First-principles data

We ran HSE06 hybrid DFT on Cs2ZnZrSe4 (Fddd, orthorhombic) and found that its calculated band gap E_g is 3.45 eV.
When the hydrogen interstitial (H(i)) in Mo2SiTeSe3S2 (P21/c, monoclinic) is calculated with r2SCAN+rVV10, against HSE06's band edges, the depth of the donor charge transition level from the CBM is 0.80 eV, the defect acceptor level above the valence band edge is 0.30 eV, the depth of the defect's deepest level from the nearer band edge is 0.30 eV and the ΔE_form(H_i, q = +1) at the VBM is 1.32 eV.
When the (001) surface of Sr2BiInS5 (Cmc21) is calculated with r2SCAN+rVV10 (remark: perhaps lowered by a distortion), the γ_surf is 0.74 J/m².
We ran r2SCAN meta-GGA on CaLaCuGaO5 (Cm, monoclinic) and found that its crystal density is 5.56 g/cc, its ΔE vs. competing phases is 42 meV atom⁻¹ and its cohesive energy is 5.50 eV atom⁻¹.
When LiAgMgZn3Al2O8 (P1) is calculated with derived from HSE06, and from the study of doping limits (r2SCAN, against HSE06's band edges), the width of the Fermi-level window between the doping limits is 0.30 eV.
When PaVO5 (Pbcm) is calculated with DFT (PBEsol), the K_0 is 154 GPa.
We ran HSE06 hybrid DFT on BaSrAlTaO6 (F-43m, cubic) and found that its calculated E_g^dir is 5.20 eV and its calculated E_gap with SO coupling is 5.10 eV.
We ran r2SCAN+D4 on the (012) surface plane of H2BPO5 (P1, triclinic) and found that its γ_surf is 0.64 J/m².